- tetragonal Co4GeMn3 (I4/mmm, tetragonal): r2SCAN meta-GGA occupation n_3d per Mn atom 5.8, band center ε_3d − EF of occupied Mn states -2.16 eV, occupation n_3d per Co atom 7.9, band center ε_3d − EF of occupied Co states -1.83 eV, occupation n_4s per Ge atom 1.4, band center ε_4s − EF of occupied Ge states -9.77 eV
- monoclinic IO6Pb2Rb (P21/c, monoclinic): r2SCAN meta-GGA occupation n_4p per Rb atom 5.9, Rb 4p-band center vs. VBM (occupied states) -9.55 eV, occupation n_6s per Pb atom 1.8, Pb 6s-band center vs. VBM (occupied states) -5.59 eV, occupation n_6p per Pb atom 1.0, Pb 6p-band center vs. VBM (occupied states) -3.02 eV
- tetragonal As2Mn4Zr (P42/mnm, tetragonal): r2SCAN meta-GGA occupation n_4d per Zr atom 3.3, band center ε_4d − EF of occupied Zr states -2.63 eV, occupation n_3d per Mn atom 5.8, band center ε_3d − EF of occupied Mn states -2.84 eV, occupation n_4s per As atom 1.6, band center ε_4s − EF of occupied As states -12.83 eV
- trigonal AgCl9Cs3Sn2 (P-3m1, trigonal): r²SCAN+rVV10 occupation n_5p per Sn atom 1.5, occupation n_3p per Cl atom 5.6, band center ε_3p − EF of occupied Cl states -3.63 eV
- monoclinic Ag2Br2ITl (P21/m, monoclinic): r²SCAN+rVV10 occupation n_6s per Tl atom 2.0, Tl 6s-band center vs. VBM (occupied states) -3.75 eV, occupation n_6p per Tl atom 0.8, occupation n_4d per Ag atom 9.9, Ag 4d-band center vs. VBM (occupied states) -2.90 eV, occupation n_5p per I atom 5.3
- monoclinic As3Ba2BrO6 (P21/m, monoclinic): r2SCAN meta-GGA occupation n_5p per Ba atom 5.9, Ba 5p-band center vs. VBM (occupied states) -11.02 eV, occupation n_4s per As atom 1.3, As 4s-band center vs. VBM (occupied states) -6.93 eV, occupation n_4p per As atom 1.8, As 4p-band center vs. VBM (occupied states) -3.77 eV
- hexagonal GaP2Ti6 (P-62m, hexagonal): r2SCAN meta-GGA occupation n_3p per P atom 3.9, band center ε_3p − EF of occupied P states -4.15 eV
- tetragonal BiIn14Sn (P4/mmm, tetragonal): r2SCAN meta-GGA occupation n_5s per In atom 1.3, band center ε_5s − EF of occupied In states -4.45 eV, occupation n_5p per In atom 1.7, band center ε_5p − EF of occupied In states -3.64 eV, occupation n_5s per Sn atom 1.6, band center ε_5s − EF of occupied Sn states -6.54 eV
- trigonal ordered YMg0.5Zn1.5 (P-3m1, trigonal): r2SCAN meta-GGA occupation n_4d per Y atom 2.9, band center ε_4d − EF of occupied Y states -1.85 eV, occupation n_3d per Zn atom 9.9, band center ε_3d − EF of occupied Zn states -7.34 eV
- rhombohedral O12PtTl2U3 (R-3m, rhombohedral): r2SCAN meta-GGA occupation n_6d per U atom 1.7, U 6d-band center vs. VBM (occupied states) -3.87 eV, occupation n_5f per U atom 2.4, U 5f-band center vs. VBM (occupied states) -2.47 eV, occupation n_2p per O atom 4.5, O 2p-band center vs. VBM (occupied states) -2.79 eV
- Cr2NiRh5 (I4/mmm): r2SCAN meta-GGA occupation n_3d per Cr atom 4.9, band center ε_3d − EF of occupied Cr states -2.34 eV, occupation n_3d per Ni atom 8.7, band center ε_3d − EF of occupied Ni states -2.22 eV, occupation n_4d per Rh atom 8.2, band center ε_4d − EF of occupied Rh states -3.08 eV
- monoclinic C4H4KN3O5 (P21/c, monoclinic): r²SCAN+rVV10 occupation n_3p per K atom 6.0, K 3p-band center vs. VBM (occupied states) -10.36 eV, occupation n_2p per C atom 2.3, C 2p-band center vs. VBM (occupied states) -5.52 eV, occupation n_2p per O atom 4.8, O 2p-band center vs. VBM (occupied states) -2.68 eV
- tetragonal CrNi9V2 (P4/mmm, tetragonal): r2SCAN meta-GGA occupation n_3d per V atom 3.9, band center ε_3d − EF of occupied V states -2.96 eV, occupation n_3d per Cr atom 5.1, band center ε_3d − EF of occupied Cr states -2.06 eV, occupation n_3d per Ni atom 8.8, band center ε_3d − EF of occupied Ni states -2.42 eV
- orthorhombic CaGaGeSr (Amm2, orthorhombic): r2SCAN meta-GGA occupation n_4s per Ga atom 1.4, band center ε_4s − EF of occupied Ga states -5.86 eV, occupation n_4p per Ga atom 2.8, band center ε_4p − EF of occupied Ga states -1.70 eV, occupation n_4s per Ge atom 1.5, band center ε_4s − EF of occupied Ge states -7.99 eV
- orthorhombic scandium tantalate (Pnc2, orthorhombic): r2SCAN meta-GGA occupation n_3d per Sc atom 1.1, Sc 3d-band center vs. VBM (occupied states) -2.60 eV, occupation n_5d per Ta atom 2.3, Ta 5d-band center vs. VBM (occupied states) -3.63 eV, occupation n_2p per O atom 4.9, O 2p-band center vs. VBM (occupied states) -2.18 eV
- monoclinic C9H8MnO6 (P21, monoclinic): r²SCAN+rVV10 occupation n_2p per O atom 4.7, O 2p-band center vs. VBM (occupied states) -5.19 eV
- trigonal AtGaO6Ra (P312, trigonal): r2SCAN meta-GGA occupation n_4s per Ga atom 0.5, Ga 4s-band center vs. VBM (occupied states) -5.11 eV, occupation n_4p per Ga atom 0.7, Ga 4p-band center vs. VBM (occupied states) -3.18 eV, occupation n_6p per At atom 1.6, At 6p-band center vs. VBM (occupied states) -4.96 eV
- tetragonal Br2Cl5Cs3Sr2 (I4/mmm, tetragonal): r²SCAN+rVV10 occupation n_5p per Cs atom 6.0, Cs 5p-band center vs. VBM (occupied states) -6.39 eV, occupation n_4p per Br atom 5.8, Br 4p-band center vs. VBM (occupied states) -0.25 eV, occupation n_3p per Cl atom 5.8, Cl 3p-band center vs. VBM (occupied states) -1.34 eV
- MgTi4Te8 (R-3m): r²SCAN+rVV10 occupation n_3d per Ti atom 2.8, band center ε_3d − EF of occupied Ti states -2.30 eV, occupation n_5s per Te atom 1.8, band center ε_5s − EF of occupied Te states -11.42 eV, occupation n_5p per Te atom 4.5, band center ε_5p − EF of occupied Te states -3.03 eV
- orthorhombic NbSbTi (Pnma, orthorhombic): r2SCAN meta-GGA occupation n_3d per Ti atom 3.0, band center ε_3d − EF of occupied Ti states -1.77 eV, occupation n_4d per Nb atom 4.5, band center ε_4d − EF of occupied Nb states -2.28 eV, occupation n_5s per Sb atom 1.4, band center ε_5s − EF of occupied Sb states -10.70 eV
- Y5AsP4 (Immm): r2SCAN meta-GGA occupation n_4d per Y atom 1.9, occupation n_4s per As atom 1.5, band center ε_4s − EF of occupied As states -10.27 eV, occupation n_4p per As atom 4.0, band center ε_4p − EF of occupied As states -2.13 eV, occupation n_3p per P atom 4.0
- tetragonal AuLa2P3Pt4 (P-4m2, tetragonal): r2SCAN meta-GGA occupation n_5d per Au atom 9.6, band center ε_5d − EF of occupied Au states -4.77 eV, occupation n_3p per P atom 3.6, band center ε_3p − EF of occupied P states -4.67 eV
- cubic Laves phase lanthanum dialuminide: r2SCAN meta-GGA occupation n_5d per La atom 2.4, band center ε_5d − EF of occupied La states -2.08 eV, occupation n_4f per La atom 0.2, band center ε_4f − EF of occupied La states -1.35 eV, occupation n_3p per Al atom 2.1, band center ε_3p − EF of occupied Al states -2.78 eV
- monoclinic Au2Pd3Pt3 (C2/m, monoclinic): r2SCAN meta-GGA occupation n_4d per Pd atom 9.3, band center ε_4d − EF of occupied Pd states -2.41 eV, occupation n_5d per Pt atom 9.0, band center ε_5d − EF of occupied Pt states -2.93 eV, occupation n_5d per Au atom 9.7, band center ε_5d − EF of occupied Au states -4.17 eV